Simulation summary

According to DFT (r2SCAN), CoAgCu (Imm2) (remark: doubtful: it includes the strain energy of another functional's geometry) has a ΔE_f of 0.34 eV/atom.
At the DFT (PBE) level, orthorhombic HfZr2Mn2Ge6 (Pmmn, #59) shows a ΔE_f of -0.43 eV/atom.
According to SevenNet-0 (machine-learned potential), cubic VB (Fm-3m, #225) has a ΔE_f of -0.37 eV/atom. When VB (Cmcm) is measured, the formation enthalpy is -138.49 kJ/mol (298 K).
At the DFT (LDA) level, orthorhombic Ba2BiTaO6 (Pmm2, #25) (remark: doubtful: it includes the strain energy of another functional's geometry) shows a ΔE_f of -2.72 eV/atom.
According to MACE-MPA-0 (machine-learned potential), trigonal NiCo5Pd2 (P3m1, #156) has a ΔE_f of 0.06 eV/atom.
According to rSCAN, monoclinic ordered Ga0.5Al0.5Sb (Cm, #8) (remark: doubtful: it includes the strain energy of another functional's geometry) has a ΔE_f of -0.24 eV/atom.
According to DFT (PBEsol), monoclinic GaAl2N3 (Cm, #8) (Cm order with 39% unlike pairs) has a ΔE_f of -1.22 eV/atom.
At the MACE-MPA-0 (machine-learned potential) level, hexagonal TaNb5N6 (P-6, #174) shows a ΔE_f of -0.98 eV/atom.
At the DFT (LDA) level, rhombohedral ZrSiO4 (R-3m, #166) shows a ΔE_f of -2.90 eV/atom. Measurements on ZrSiO4 (zircon, I41/amd) find a formation enthalpy of -2033.4 kJ/mol (298 K).
According to DFT (r2SCAN), monoclinic ordered PbHgSe1.5Te0.5 (Pm, #6) (remark: doubtful: it includes the strain energy of another functional's geometry) has a ΔE_f of -0.38 eV/atom.
At the PET-OMAD-S (machine-learned potential) level, orthorhombic Ag2PbPBr (Cmmm, #65) shows a ΔE_f of 0.09 eV/atom.
At the DFT (PBE) level, rhombohedral Pb2CGe (R3m, #160) (remark: doubtful: it includes the strain energy of another functional's geometry) shows a ΔE_f of 1.01 eV/atom.